First-principles data

We ran r2SCAN+rVV10 on Nd2AlTiO5N (P21/m) and found that its formation energy is -3.31 eV/atom.
We ran DFT-r2SCAN on Zn₅Ga₁₂O₂N₁₄ (Pm) and found that its volume is 12.2 Å³/atom.
We ran DFT-r2SCAN on Sr2DyTaO6 (P21/c) (temperature: 300) and found that its lattice thermal conductivity in its best direction at 300 K by the Boltzmann equation in r2SCAN is 3.21 W/(m K), its mean lattice thermal conductivity with one isotope of each element at 300 K by the Boltzmann equation in r2SCAN is 3.11 W/(m K), its share of the heat-carrying phonons' scattering that is by four-phonon collisions at 300 K by the Boltzmann equation in r2SCAN is 12.1 %, its free path beyond which half of the heat is carried at 300 K by the Boltzmann equation in r2SCAN is 20.4 nm, its lattice thermal conductivity along a at 300 K by the Boltzmann equation in r2SCAN is 2.96 W/(m K) and its lattice thermal conductivity along b at 300 K by the Boltzmann equation in r2SCAN is 3.18 W/(m K).
We ran DFT-r2SCAN on HfP₂O₇ (P2₁/c) and found that its volume is 14.8 Å³/atom.